Task: estimate the r²SCAN with HSE06 band edges result for C at the N position in α-trigermanium tetranitride (Wyck. 2a, frac. coords. 0 0 0.3).
Answer: PL band width W(300 K) for hole capture by the -1 state 0.54 eV

Task: estimate the r²SCAN with HSE06 band edges result for Cl at the O position in M-yttrium orthotantalate (8f site, fractional coordinates 0.16, 0.29, 0.66) (remark: further charges may be stable).
Answer: PL band width W(300 K) for hole capture by the 0 state 0.66 eV

Task: estimate the r²SCAN+rVV10 result for a self-trapped electron in Cd$_{4}$Te$_{3}$S [Pmm2, orthorhombic] (remark: no self-trapped carrier was found).
Answer: energy gain upon self-trapping 0.00 eV

Q: What does r²SCAN+rVV10 give for a strontium trisulfide(010) slab [Aea2, orthorhombic] (outermost layer S, subsurface SrS, from the bulk band edges)?
A: The ionisation energy is 4.91 eV.

Q: What does r²SCAN+rVV10 with HSE06 band edges give for antisite As on the S sublattice in ScAsS$_{3}$ [Pnma, orthorhombic] (4c lattice site at (0.3, 0.25, 0.21) in reduced coordinates)?
A: The no. of unpaired electrons for defect charge +1 is 0.00, the no. of unpaired electrons for defect charge 0 is 1 and the no. of unpaired electrons for defect charge -1 is 0.00.

Task: estimate the DFT-r2SCAN result for Cu3V2O9(O2) [C2/m].
Answer: average volume per atom 13.7 Å³/atom

Q: What does r²SCAN+rVV10 give for the (001) surface of HfGe2F8 [C2/m] (ending in Ge over F)?
A: The out-of-plane displacement of outer germanium atoms (positive away from the slab centre) is -0.03 Å.

Q: What does r²SCAN+U give for a random alloy of Ba$_{3}$Mn$_{0.5}$V$_{1.5}$O$_{8}$ [R$\bar{3}$m, rhombohedral]?
A: The formation energy per atom is -2.92 eV/atom.

Task: estimate the DFT-r2SCAN result for a thallous dihydrogen phosphate(100) slab [P2$_{1}$/c, monoclinic] (outermost layer a half-occupied layer of H, subsurface O, from the bulk band edges).
Answer: ionisation energy 6.66 eV

Task: estimate the r²SCAN with HSE06 band edges result for C at the O position in Hf$_{3}$O$_{3}$N$_{2}$ [Cmcm, orthorhombic] (4c lattice site at (0, 0.75, 0.25) in reduced coordinates) (remark: further charges may be stable).
Answer: ZPL position for electron capture by a center of charge +4 2.64 eV, lattice relaxation energy for electron capture by the +4 charge state 0.98 eV, average phonon energy ⟨ħω⟩ for electron trapping at a defect of charge +4 64 meV, lower limit of the Huang-Rhys parameter for electron capture at q = +4 15.3, classical energy barrier to non-radiative electron capture by the defect in charge state +4 0.71 eV and luminescence band maximum for radiative capture of an electron by the defect with charge +4 1.66 eV

Q: What does DFT-r2SCAN give for a CaV$_{3}$Sb$_{4}$(111) slab [Fmmm, orthorhombic] (outermost layer Sb, subsurface V and Sb)?
A: The work function Φ is 4.13 eV.

Task: estimate the r²SCAN+rVV10 result for Cu$_{2}$PuBr$_{8}$ [C2/m, monoclinic].
Answer: magnetic moment at the Cu site -0.08 Bohr magnetons and magnetic moment at the Pu site 4.21 Bohr magnetons

Task: estimate the DFT-r2SCAN result for a Ba(PF$_{6}$)F(010) slab [P$\bar{1}$, triclinic] (outermost layer F, subsurface F and Ba).
Answer: out-of-plane displacement of outer fluorine atoms (positive away from the slab centre) 0.14 Å

Q: What does DFT-HSE06 give for a W interstitial in ScWN$_{3}$ [R3c, rhombohedral] (remark: further charges may be stable)?
A: The transition level ε(6+/4+) measured from the VBM is 1.66 eV, the transition level ε(6+/4+) measured down from the CBM is 0.78 eV, the transition level ε(4+/3+) measured from the VBM is 2.40 eV, the transition level ε(4+/3+) measured down from the CBM is 0.04 eV, the transition level ε(3+/2+) measured from the VBM is 2.42 eV and the transition level ε(3+/2+) measured down from the CBM is 0.02 eV.

Task: estimate the DFT-HSE06 result for a complex of S at the O position and Si at the Ga position in beta-gallium sesquioxide (remark: S_O–Si_Ga(+7) may not be converged; S_O–Si_Ga(+5) has rearranged away from the named sites; S_O–Si_Ga(+5) may not be converged; the host may rearrange around S_O–Si_Ga(+5); the host may rearrange around S_O–Si_Ga(+7)).
Answer: transition level ε(7+/5+) measured from the VBM 0.45 eV and transition level ε(7+/5+) measured down from the CBM 3.73 eV

Task: estimate the DFT-HSE06 result for a Sc$_{2}$Ti$_{2}$O$_{7}$(010) slab [C2/m, monoclinic] (outermost layer Sc, subsurface 2 O, from the bulk band edges).
Answer: ionisation energy 7.77 eV